Computed values

RPBE run on Mo2MnB2 (201) surface [No. 127] finished: hydrogen adsorption energy calculated with the RPBE functional = -0.67 eV, chlorine adsorption energy calculated with the RPBE functional = -1.61 eV, RPBE adsorption energy difference E_ads(H) − E_ads(Cl) = 0.94 eV
r2SCAN run on Na2NiVF7 [Imma], (001) surface finished: surface energy σ = 0.72 J/m^2
r2SCAN run on AgCd2InS4 (001) surface [No. 8] finished: surface energy σ = 0.41 J/m^2
HSE06 run on Cu2GaAlS4 [No. 82] finished: computed E_gap = 2.61 eV
r2SCAN run on Hf4C3O (201) surface [No. 65] finished: workfunction = 2.84 eV
HSE06 run on CuMg2GaS4 [No. 121] finished: computed smallest direct band-gap energy Eg,dir = 2.96 eV
HSE06 without dispersion (on r2SCAN+rVV10's structures) run on CuSbTe [No. 12], scheme: MBD-FI, parts: layers finished: exfoliation energy per unit area from dispersion-uncorrected HSE06 = 1.6 meV Å⁻²
r2SCAN+rVV10 run on chalcopyrite lithium aluminum telluride finished: ρ = 4.05 g/cc, cohesion energy = 3.42 eV atom⁻¹
r2SCAN run on ZrZn2Ge2 [No. 63] finished: total magnetic moment per atom = 0.00 μ_B/atom
r2SCAN run on Rh3Sn [No. 194] finished: total magnetic moment per atom = 0.00 μ_B/atom
r2SCAN+rVV10 run on Mg2Ge3O8 [No. 186] finished: self-trapping energy for holes = 0.977 eV, STH level depth = 2.30 eV
r2SCAN run on CaHf4N6 [No. 12], V_N[0] center, N-rich finished: defect formation enthalpy ΔHf = 3.96 eV
r2SCAN run on ordered Mg0.2Zn0.8O [No. 156] finished: ρ = 5.14 g/cc, E_hull (compound itself excluded from the hull) = 22 meV per atom, cohesion energy = 4.06 eV atom⁻¹
PBEsol against the same mixture relaxed again run on LaMgGeSi [No. 141], compare: mixture finished: PBEsol decomposition energy ΔE_decomp (compound minus competing-phase mixture) = -42 meV per atom
r2SCAN+U run on FeTi7F24 [P-1] finished: formation enthalpy = -3.57 eV atom⁻¹
r2SCAN+rVV10 run on Cd4BeTe5 [No. 119] finished: ρ = 5.68 g/cc, E_hull (compound itself excluded from the hull) = 39 meV per atom, cohesion energy = 2.62 eV atom⁻¹